Calculated properties

- H interstitial defect in amorphous InGaZnO4, cooling rate = 270 K/ps, charge -1, as a hydroxyl whose O is bonded to Zn at 2.00 Å, Ga at 2.05 Å, In at 2.25 Å, with the next O 2.08 Å from H: r2SCAN (remark: a learned potential made the glass; this method's wavenumbers just missed their lab check) ν_O-H (harmonic) 3553 cm-1, r(O–H) 0.975 angstrom, net atomic charge of H from Bader analysis 0.62 e